DFT results

Crystal & Space group & System & Method & Remark & Result \\
\hline
CaSnC2O6 & #148 & +3% biaxial strain in the (0001) plane, other dimensions held & PBEsol & - & energy relative to the unstrained cell 12.72 meV/atom; mean in-plane stress, positive in tension 5.299 GPa \\
Rh4BiP3S4 & #146 & P1 order with 50% unlike pairs & PBEsol & - & volume 16.0 Å³ per atom \\
ScNi2 & #227 & - & HSE06 & - & density of states within about 0.2 eV of the Fermi level 0.451 states/eV per atom \\
Na2ScRuO6 & P4/mmm & P4/mmm order with 67% unlike pairs & PET-OMat-S (machine-learned potential) & - & volume 12.5 Å³ per atom \\
Sb4As2SeS2 & #2 & C2/m order & MS-B86bl & - & calculated band gap 0.00 eV \\
InMgTiCl6 & #149 & on the lattice of InCdTiCl6 & HSE06 & - & largest spin moment on one atom 0.897 μB \\
Pt4NiCd & #123 & - & MACE-MPA-0 (machine-learned potential) & without LO-TO splitting & top optical phonon 216 cm⁻¹ \\
Zr6CuSn & Pm-3 & +2% uniaxial strain along [111] & SevenNet-l3i5 (machine-learned potential) & - & volume 21.1 Å³ per atom \\
Ge6SnTe8 & R-3 & +1.5% shear strain between [11-20] and [0001] & rev-vdW-DF2 & - & energy relative to the unstrained cell 0.113 meV/atom; shear stress 0.081 GPa \\
C14H8S6 & P21/c & - & HSE06+D3(BJ) & doubtful: the cell isn't fully relaxed & calculated band gap 1.77 eV \\
C3NH5Cl & - & sheet & SCAN & - & electron affinity 2.43 eV \\
Sn3SeTe2 & #164 & - & rev-vdW-DF2 & - & volume 30.6 Å³ per atom \\